DFT results

Q: What does PBEsol+DMFT give for cubic F6FeV (Fm-3m) (with the lattice vectors of FeNbF6)?
A: The long-time d-shell moment in the paramagnet (maximum over sites) is 4.865 μB and the max. instantaneous d moment is 4.878 μB.

Q: What does PBEsol+DMFT give for NbAs (I41md)?
A: The long-time d-shell moment in the paramagnet (maximum over sites) is 0.049 μB and the max. instantaneous d moment is 1.731 μB.

Q: What does PBEsol+DMFT give for orthorhombic FeMn3Ni4Pt (Imm2) (remark: not the ground state)?
A: The long-time d-shell moment in the paramagnet (maximum over sites) is 3.376 μB and the max. instantaneous d moment is 3.574 μB.

Task: estimate the PBEsol+DMFT result for tetragonal Cu2STe (P-4m2).
Answer: long-time d-shell moment in the paramagnet (maximum over sites) 0.012 μB, max. instantaneous d moment 0.422 μB and quasiparticle mass renormalisation 1.010